crystal	space group	system	theory	result
AlF4In	C2/c	-	HSE03+SOC	theoretical smallest direct gap 3.731 eV
In3AlP2Sb2	Pmm2	on the lattice of In3AlAs2Sb2	GW (G₀W₀@HSE06)	theoretical smallest direct gap 0.583 eV
K3S2Se2Ta	Fmm2	at the lattice parameters of Rb3TaS2Se2	r2SCAN	theoretical smallest direct gap 2.654 eV
AlGaN2	R-3m	at 3 GPa	TPSSh	theoretical smallest direct gap 4.000 eV
Pb3CdS2Se2	R-3m	-	HISS+SOC	theoretical smallest direct gap 0.790 eV
AgCdLaSb2	P3m1	+1.5% shear, axes [11-20] and [1-100]	HSE06	theoretical smallest direct gap 0.970 eV; energy relative to the unstrained cell 0.670 meV/atom; shear stress 0.499 GPa
KRhTe2	P-3m1	-	GW (G₀W₀@r²SCAN)	theoretical smallest direct gap 1.466 eV
IKMgTe	P3m1	-	DD-r²SCANH	theoretical smallest direct gap 4.353 eV
AlN3Sc2	P2/m	-	HSE06	theoretical smallest direct gap 1.435 eV
AlBGa2P4	Amm2	-1.5% uniaxial deformation along [010]	PBEsol	theoretical smallest direct gap 0.907 eV
CH4	I-43m	at 1.5 GPa	DD-r²SCANH	theoretical smallest direct gap 12.71 eV
HfS5TeTiZr	P1	-	r²SCAN+D3(BJ)	theoretical smallest direct gap 0.951 eV